Calculated properties

With r2SCAN+rVV10, we obtain for Ni substituting for Si at the coincidence interface of C54 TiSi2(001) with two sheets of graphene (most stable site, one solute atom per 0.59 nm², matched at 1:4 surface cells, rotated by 0.1°, graphene strained by -2.8% and -3.4%, with a the shortest axis and c the longest) (remark: an idealized interface, with no sites tried inside the graphene) a shortest Ni-Si distance from the solute of 2.25 Å, a shortest Ni-Ti distance from the solute of 2.78 Å, a Bader charge of the Ni solute of -0.63 e and a Voronoi volume of the Ni solute of 15.0 Å³.

With r2SCAN with half a core hole, we obtain for an O atom (neighbours Zn at 1.88 Å (which has 3 O), Zn at 1.95 Å (4 O), In at 2.10 Å (5 O)) in amorphous In-Zn oxide (In:Zn = 1:3) (defect-free, quenched sample 6, 1 eV broadening, energy scale calibrated to ZnO's measured peak) (remark: not checked against measurements; a learned potential made the glass) a peak cross-section of the O K-edge absorption (1st of 3 peaks) of 0.89 Mb, a peak cross-section of the O K-edge absorption (2nd of 3 peaks) of 1.08 Mb and a peak cross-section of the O K-edge absorption (3rd of 3 peaks) of 0.58 Mb.

With PBEsol ΔSCF on r2SCAN+rVV10 geometries, we obtain for a Ti atom (in Cl3Ti; bonded to 3 Cl, and to 3 Ir of the surface) of the adsorbed product of the step TiCl4 → TiCl3* + Cl* on clean (111) surface of iridium (coverage 0.98 per nm²) (remark: its lab check passed, but had no case like this; its calibration, in a metal, may not carry over; the product may have lower forms; less sure for a transition metal in a compound) a core-level Ti 2p3/2 binding energy (from the Fermi level, calibrated to one measured line) of 455.06 eV.

Calculations on MoF6 adsorbed on hydroxylated wurtzite ZnO(0001), with 5.6 bridging OH per nm² (coverage 0.92 per nm², intact) with r2SCAN+rVV10 (remark: not checked against measurements; partly dissociated, with a bond stretched by over 18%; the slab has an unscreened polarization field; a bond of the surface opens) yield an adsorption energy (negative if bound) of -3.20 eV.

Calculations on one Ar atom in a-LaAlO3 (at one cell's bottleneck, in a ring of 4 Al, 2 La and 6 O atoms, centred 1.13 Å from the nearest atom of the undisturbed glass, closest contact Ar to O 2.59 Å) with r2SCAN on r2SCAN+rVV10 geometries (remark: not checked against measurements; a learned potential made the glass; bonds of the glass change) yield a barrier to permeation (highest point of the easiest path through the glass, relative to the free gas) of 3.90 eV.

Calculations on the recoil ejection of O from the surface of initially bare cubic TaN(100), then modified (added O: 5.2 per nm²) (kick along the outward normal to the O atom, which has 2 O-Ta bonds to the surface and is outermost, 0.77 nm² cell at 0 K) with DFT-r2SCAN yield a mean length of its O-Ta bonds to the surface (before the kick) of 1.92 Å, a Bader charge of the kicked O (before the kick) of -1.15 e and a mean Bader charge of the Ta bonded to it (before the kick) of 2.16 e.

With r2SCAN+rVV10, we obtain for Sc/Mo co-doped orthorhombic Pbcn Hf0.5Zr0.5O2 with 12.5% Sc and 6.25% Mo on the cation sites (stress-free, one quasi-random Hf13Zr13Sc4Mo2O64 cell) a volume per cation site of 36.36 Å³.

Calculations on a lanthanum-for-hafnium substitution paired with a tungsten-for-hafnium substitution (LaHf–WHf) in monoclinic hafnia (P21/c, no. 14) (charge +2, spin 1/2, about C1 symmetry) with DD-PBE0 on HSE06 geometries yield a net spin on all the Hf atoms of -0.03 electrons, a net spin on all the La atoms of 0.02 electrons, a net spin on all the O atoms of 1.01 electrons and a net spin on all the W atoms of 0.00 electrons.

Calculations on a Ge vacancy near the interface of HfO2 on Ge(001) (1.8 Å into the Ge from interface 1, the upper (001) face of Ge against HfO2, at a site bonded to 4 Ge) with TASK (remark: one site in one model; includes a wider rearrangement of the stack; not converged with the cell's size; the same calculation in HSE06 missed its lab check) yield an effective correlation energy U (charge 0) of -1.79 eV, an effective correlation energy U (charge -1) of 0.28 eV, an effective correlation energy U (charge -2) of 1.24 eV and an effective correlation energy U (charge -3) of -0.37 eV.

With r2SCAN+rVV10, we obtain for the band of the O-H stretch of hydrogen-bonded OH bonded to two Al and Zn (the higher in wavenumber of 2 such; one mode per cell) at the reacting site after the step O-SiMe3* + ZnEt2 → O-ZnEt* + SiMe3Et (earlier: SiMe3(NMe2) binds at O-H and loses NMe2 as HNMe2) on (0001)-oriented α-Al2O3 with a hydroxylated surface (15.3 bridging OH sites/nm²) (1.4 nm² cell) (remark: such values missed their lab check in r2SCAN+rVV10; the product may have lower forms; rough for a hydrogen-bonded group) an anharmonic wavenumber (Morse estimate) of 3358 cm-1.

With RPBE-D3//r2SCAN+rVV10, we obtain for ZrCl4 adsorbed on bare Ge(111), with adatoms and rest atoms (2×2) (coverage 0.60 per nm², intact) (remark: the same calculation in r2SCAN+rVV10 missed its lab check) an adsorption energy (negative if bound) of -0.87 eV.

Calculations on near-surface diffusion of H deeper into Si/Ti-terminated TiSi(210) (axes b < c < a, the most weakly bound atom of an adsorbed layer of 10.3 H atoms/nm² (10 per cell), with the others left on the surface, from its most stable site on the surface to that up to 2.15 Å deep) with r2SCAN+rVV10 on rescaled rev-vdW-DF2 geometries (remark: not checked against measurements; the saddle leads to a state with another adatom moved) yield an overall barrier (without zero-point energy) of 0.66 eV.

Calculations on the reaction Rh(C2H4)2(acac)* → Rh(CH3C(O)CHC(CH2)O)(C2H4)2* + H* on Rh(111) precovered with 1.3 acac per nm² (1.57 nm² cell, acac: acetylacetonate) with harmonic transition-state theory on rev-vdW-DF2 (remark: this method missed its lab check on clean surfaces' barriers; may be too fast, as any rise to the separated fragments isn't counted) yield a log10 of the forward rate constant in s⁻¹ (200 °C) of 8.3, a log10 of the forward rate constant in s⁻¹ (300 °C) of 9.1 and a log10 of the forward rate constant in s⁻¹ (400 °C) of 9.7.

Calculations on vacancy-mediated migration of osmium in trinickel silicide (Pm-3m, no. 221) (on Ni's site, paired with a vacancy of Ni) with DFT-r2SCAN (remark: this method missed its lab check) yield an activation energy of diffusion at a fixed vacancy concentration of 1.29 eV.

Calculations on Si-doped layered hexagonal Al0.75Sc0.25N with charge-compensating cation vacancies (Si on 6.25%, vacancies on 2.08% of cation sites), layers held flat (clamped to the wurtzite phase's (0001) plane at +3% biaxial strain, one quasi-random Al32Sc12Si3N48 cell) with DFT (LDA) (remark: not checked against measurements) yield a lattice constant a of 3.290 Å and a lattice constant c of 4.287 Å.

Calculations on an O atom (neighbours In at 2.06 Å (which has 5 O), In at 2.07 Å (6 O), In at 2.15 Å (6 O)) in a-InZnO (In:Zn = 5:1) (defect-free, quenched sample 7, 1 eV broadening, energy scale calibrated to ZnO's measured peak) with LAK with a full core hole on r2SCAN geometries (remark: not checked against measurements; a learned potential made the glass) yield a peak cross-section of the O K-edge absorption (1st of 2 peaks) of 1.18 Mb and a peak cross-section of the O K-edge absorption (2nd of 2 peaks) of 0.68 Mb.